DFT results

At the r2SCAN+rVV10 shifted to the HSE06 gap level, the cesium samarium terbium telluride Cs3SmTb2Te6 (No. 12) (remark: 4f levels left out) shows a computed onset above band gap of 0.86 eV, an onset of direct absorption at 10 per μm of 2.82 eV, a direct absorption at 589 nm of 0.00 per μm and an efficiency of an ideal solar cell 0.5 μm thick by direct absorption of 5.3 %.
According to r2SCAN, the Ba-La-Al compound BaLa3Al2 (No. 26) has an electrons per atom (filled shells, Al 3p) of 2.3 and a band centre from the Fermi level (filled shells, Al 3p) of -1.19 eV.
According to r2SCAN, the La-Pt-Ga compound La3Pt8Ga3 (No. 12) has a width of hyperbolic range of 0.00 eV and a mean interband ε2 from 800 to 2500 nm of 44.
According to r2SCAN, the niobium zinc boride Nb5ZnB2 (No. 140) has a formation energy of -0.41 eV per atom.
At the r2SCAN level, the Y-Pt-Al compound YPtAl (No. 62) (remark: metallic, and in good metals electrons carry most of the heat) shows a bulk over shear modulus of 3.31, a longitudinal sound speed of 4.40 km/s, a transverse sound speed of 2.04 km/s, a mean sound speed of 2.30 km/s, a Debye temperature of 254 K and a minimum lattice thermal conductivity of 0.65 W/(m K).
According to r2SCAN, Cu3AsSe2S2 (C2) has an absorption of a small sphere in water (400 to 700 nm) of 11 μm²/μm³ and an absorption of a small sphere in water (700 to 1350 nm) of 7.6 μm²/μm³.
According to r2SCAN+rVV10, InOBr (Pmmn) has a gap slope with pressure of -0.4 meV/GPa, a computed gap slope with log volume of 0.01 eV, a computed least direct gap slope with log volume of 0.29 eV and a hydrostatic bulk modulus of 27.8 GPa.
According to r2SCAN, LaRuIn2 (Cmcm) has a bulk modulus of 76 GPa.